| Formula | System | Theory | Remark | Result |
|---|---|---|---|---|
| α-cristobalite SiO2(101) slab with 4.9 single Si–OH groups per square nanometer of surface | reaction Sn-O-H* + Zr(NMe2)4 → Sn-O-Zr(NMe2)3* + HNMe2 (next cycle's ligand exchange; following O-H* + SnCl4 → O-SnCl3* + HCl and then O-SnCl3* + H2O → O-SnCl2(OH)* + HCl and then O-SnCl2(OH)* + H2O → O-SnCl(OH)2* + HCl and then O-SnCl(OH)2* + H2O → O-Sn(OH)3* + HCl; the grafted Sn is bonded to one O and one OH of the surface), cell area 1.63 nm² | r2SCAN+rVV10 | the starting surface has a lower form | highest occupied level of the slab relative to the vacuum level before the reaction -7.86 eV; lowest unoccupied orbital energy of the unreacted slab on the vacuum scale -2.91 eV; slab HOMO energy vs. vacuum after reaction (any gas-phase product removed) -5.43 eV; vacuum-referenced LUMO level of the slab after the step and desorption of any gaseous product -1.69 eV |
| (111) surface of germanium with every outermost atom terminated by a single hydrogen atom | etch step (*Ge)GeF3 + HF(g) + H2O(g) → *GeH + GeF4(g) + H2O(g) (HF breaking the last Ge-Ge back bond, with H2O as the proton's relay; once the site has reacted with 2 HF), cell area 1.25 nm² | r2SCAN+rVV10 | its k-points omit Γ, so the gap may be too wide; may include the relief of strain in an etched pit; other bonds change too; the product probably lies well above its usual form | slab HOMO energy vs. vacuum after reaction, with any gas-phase product removed -4.65 eV; vacuum-referenced energy of the slab's lowest unoccupied state after reaction and desorption of any volatile product -3.21 eV |
| fluorinated MgO(111), with 13.1 F per nm² | 1.22 nm² supercell | r2SCAN+rVV10 | - | valence band maximum of the slab relative to vacuum -8.13 eV; E_CBM − E_vac of the slab -1.89 eV |
| (0001) surface of β-Si3N4 covered with NH2 (6.0 nm⁻²) and NH (6.0 nm⁻²) | reaction N-H* + As(NMe2)3 → N-As(NMe2)2* + HNMe2 (first ligand exchange), cell area 1.50 nm² | r2SCAN+rVV10 | - | slab HOMO energy vs. vacuum after reaction (any gas-phase product removed) -4.41 eV; vacuum-referenced LUMO level of the slab after the step and desorption of any gaseous product -0.67 eV; change in outward dipole moment per cell from the pre-reaction to the post-reaction surface (any gaseous product removed) -0.13 e Å |